## TaW5 (Cmmm), uniaxial strain ε = -3.6% along [001]
DFT (r2SCAN) results
cell parameter a: 4.569 Å
length of lattice vector b: 9.665 Å
cell length c: 4.342 Å
density: 19.05 g/cm^3
avg. NN distance rNN: 2.693 Å
minimum first-shell coordination distance d_min of Ta: 2.712 Å

## Ba2LaRuO6 (P-1)
PBEsol+SOC results
remark: not the ground state
net magnetic moment μ: 0.30 μB/atom

## Ag3Ga (Pm-3m), +1.6% biaxial strain in the (111) plane
PET-OMat-S (machine-learned potential) results
E_strain: 3.386 meV/atom
mean biaxial stress (tension positive): 1.734 GPa

## Ta3NbPt (Cm)
DFT (PBEsol) results
bulk modulus K: 225 GPa